With PBEsol on HSE06 geometries, we obtain for a Mg substitutional adjacent to a N substitutional in cubic diamond (carbon) (charge 0, spin 1/2, about Cs symmetry, nucleus: C with 4 C at 1.52 to 1.55 Å, 2.3 Å from the atom with the most spin, mean of 2 alike) (remark: not a gapped ground state in this method) an isotropic ¹³C hyperfine coupling constant of 21.0 MHz, a ¹³C anisotropic hyperfine parameter b (A∥ = a + 2b) of 4.08 MHz and a N↑ − N↓ in the atom's Voronoi cell of 0.031 electrons.
Calculations on Cl on C's site next to Ga on Si's site in 4H-SiC (space group P63mc) (4H polytype, charge +1, spin 1/2, on the hexagonal site of C and the hexagonal site of Si, about Cs symmetry, nucleus: C with 4 Si at 1.88 to 1.90 Å, 4.39 Å from the atom with the most spin) with hybrid DFT (HSE06) yield an isotropic ¹³C hyperfine coupling constant of 19.9 MHz, a ¹³C anisotropic hyperfine parameter b (A∥ = a + 2b) of 1.75 MHz, a N↑ − N↓ in the atom's Voronoi cell of 0.017 electrons, a s-orbital spin population in the atom's PAW sphere of 0.003 electrons and a p-orbital spin population in the atom's PAW sphere of 0.009 electrons.